hybrid DFT (HSE06) predicts that BaHg2 (Imma) has an elastic Debye temperature θ_D of 88.99 K. PET-OMat-S (machine-learned potential) predicts that PtAgCu2Al6 (P3m1) has a heat of formation of -0.3 eV/atom. B1WC predicts that YLuCl2Br4 (C2) has a calculated minimum vertical band gap of 5.344 eV. DFT (PBEsol) gives BeZn3Te3S (R3m, #160) a CBM effective mass of 0.24 m_0.